First-principles data

According to HSE06 ΔSCF on r²SCAN+rVV10 geometries, a surface Ge atom (bonded to H and 2 Ge, and to F of the adsorbate; 1.5 Å below the adsorbate-free surface's top heavy atom) beside reacted XeF2 (split into Xe (with no bond to the surface) and 2 × F (on Ge)) on Ge(100)-(2×1), with one OH and one H on each dimer, and every OH on the same side of the row (coverage 0.78 per nm²) (remark: its lab check passed, but had no case like this; a 3p hole stands in for the 3d one; other products may be lower) has a Ge 3d5/2 core-level binding energy (CLBE, from the surface's pre-adsorption vacuum level, aligned to one measured peak) of 34.85 eV and a Ge 3d5/2 core-level shift with respect to the substrate line of 0.89 eV.
At the HSE06 ΔSCF on r²SCAN+rVV10 geometries level, a surface Ge atom (bonded to H and 2 Ge, and to Zn of the adsorbate; 0.1 Å above the adsorbate-free surface's top heavy atom) beside reacted ZnMe2 (split into CH3Zn (on Ge) and CH3 (on Si)) on hydrogen-passivated Si₀.₅Ge₀.₅(100)-2×1 surface (one H on each dimer atom) (0.82 nm⁻² coverage) (remark: its lab check passed, but had no case like this; one random arrangement of the alloy; a 3p hole stands in for the 3d one; other products may be lower) shows a Ge 3d5/2 core-level binding energy (CLBE, from the surface's pre-adsorption vacuum level, aligned to one measured peak) of 33.69 eV and a Ge 3d5/2 core-level shift with respect to the substrate line of 0.00 eV.